DFT results

The (10-12) surface of hexagonal NiAuIn (P6₃/mmc) was studied in DFT-r2SCAN (remark: on (10−12), O next to In and Ni, H to Ni), where its energy of H2O's fragments side by side in r2SCAN equals -0.27 eV. Within the study of a defect (r2SCAN, against HSE06's band edges), Feᵢ in cubic PdSi₆₄ (P-43m) is found to have a defect's formation energy in mid-gap, under the growth that favours it of 2.16 eV and an interstitial's formation energy in mid-gap, from its element of 1.31 eV. The (11-1) surface of monoclinic Ir₃₂In₁₅SiB₃₂ (C2/m) was studied in DFT-r2SCAN, where its surface energy equals 1.3 J/m2. orthorhombic SrAcRh (Pmmn) was studied in rev-vdW-DF2, where its formation energy equals -0.4 eV/atom. Within DFT-r2SCAN, Ga4SnSb2Te (I-42m) is found to have a density of 5.43 g/cm³, an energy above competing phases of 18 meV/atom and a cohesive energy of 2.96 eV/atom. Within DFT-r2SCAN, Hf4C3 (C2/m) is found to have a volume of 14 Å³/atom. beta-Sn was studied in DFT-r2SCAN, where its density equals 7.15 g/cm³, its cohesive energy equals 3.13 eV/atom and its states at Fermi level equals 0.437 per eV per atom. In the lab, it shows a density of 7298 kg/m³ (white, 293 K) and a cohesive energy of 3.13 eV per atom. Within DFT-r2SCAN, an isolated V solute atom in cubic TiTa₃C₄ (Pm-3m) is found to have a heat of solution of V of -0.87 eV, a heat of solution of V at saturation of 0.34 eV and a change of volume by one atom of V of -1.2 Å³.